We ran r2SCAN on an In atom (bonded to 5 O; 3.51 Å from the defect) at interstitial H (charge -1; as a hydroxyl; nearest metals In at 2.6 Å, Zn at 2.7 Å, In at 2.7 Å, Ga at 3.0 Å and Ga at 3.1 Å) in low-density non-crystalline InGaZnO4 (mass density 4.75 g/cm³) (remark: such values missed their lab check, which had only other elements; a learned potential made the glass; metals trap two of the electrons, and in HSE06 such forms are almost never as stable as charge +1) and found that its quadrupole coupling C_Q of ¹¹⁵In is 94 MHz and its field-gradient asymmetry η is 0.85.
When an In atom (with a share of the trapped electrons; neighbours O at 2.15, 2.21, 2.24 and 2.26 Å; nearest metal Zn at 2.72 Å; 4.64 Å from the defect) at an O vacancy holding one H (charge -1; as H on metal; the missing O was bonded to 1 In, 1 Ga and 2 Zn; nearest metals Zn at 1.9 Å, Ga at 1.9 Å, In at 2.2 Å, Zn at 2.3 Å and Zn at 3.4 Å) in amorphous indium gallium zinc oxide with an atomic ratio of In:Ga:Zn = 5:1:6 is calculated with LAK on r2SCAN geometries (remark: such values missed their lab check, which had only other elements; a learned potential made the glass; it may ionize in a larger cell; metals trap two of the electrons, and in HSE06 such forms are almost never as stable as charge +1), the quadrupole coupling C_Q of ¹¹⁵In is -128 MHz and the field-gradient asymmetry η is 0.73.
When an In atom (bonded to 5 O; to 6 O without the defect; 2.51 Å from the defect) at an O vacancy holding one H (charge +1; as H on metal; the missing O was bonded to 3 In and 1 Zn; nearest metals In at 2.0 Å, In at 2.4 Å, In at 2.5 Å, Zn at 2.9 Å and In at 3.4 Å) in amorphous indium gallium zinc oxide with an atomic ratio of In:Ga:Zn = 5:1:3 is calculated with r2SCAN (remark: such values missed their lab check, which had only other elements; a learned potential made the glass; the structure isn't a minimum in HSE06), the quadrupole coupling C_Q of ¹¹⁵In is -96 MHz and the field-gradient asymmetry η is 0.39.
When an In atom (bonded to 6 O at 2.06 to 2.61 Å) in amorphous In2O3 (a-In2O3) (pristine, quenched model 4) is calculated with HSE06 on r2SCAN geometries (remark: such values missed their lab check, which had only other elements; a learned potential made the glass), the quadrupole coupling C_Q of ¹¹⁵In is 196 MHz.